According to HSE06-D3(BJ)//r²SCAN+rVV10 with a ωB97M-V cluster correction, the etch step (*Si)2(*SiF)SiF + HF(g) → (*Si)(*SiF)SiF2 + *SiH (HF breaking the Si-Si back bond; biaxially strained by -2%) on F-Si(100) surface (2×1, 1 F on each dimer atom) (1.14 nm² surface cell) (remark: not checked against measurements) has an adsorption energy E_ads before reaction (negative = exothermic) of -0.34 eV and a reaction energy ΔEr (product relative to isolated reactants) of -0.69 eV.

At the ωB97M-V//r²SCAN+rVV10 level, the reaction O-SiH2(NEt2)* + NH3 → O-SiH2(NH2)* + HNEt2 (co-reactant's ligand exchange; following O-H* + SiH2(NEt2)2 → O-SiH2(NEt2)* + HNEt2; the grafted Si is bonded to one O of the surface) on hydroxylated α-cristobalite SiO2(101) with 4.9 single silanols per nm² (1.63 nm² surface cell) (remark: not checked against measurements) shows an E_ads before reaction (negative = bound) of -0.49 eV, an E_rxn (separated products vs. separated reactants) of 0.11 eV, an energy of reaction from isolated reactants to isolated products, at the best site identified of 0.01 eV, a ΔE_rxn from the separated reactants to the adsorbed products, prior to desorption of -0.38 eV and a desorption energy of the gas-phase product of 0.49 eV.